DFT results

Q: What does DFT (PBEsol) give for a (010)-oriented surface of FeCuSrO3 (space group Amm2, no. 38) (7.9 Å thick film)?
A: The work function is 3.6 eV.

Task: estimate the DFT (LDA) result for a (010) film of NiSi2P3 (about 11 Å thick (on the ordered crystal's own axes), with Sb for the outermost P).
Answer: work function 4.7 eV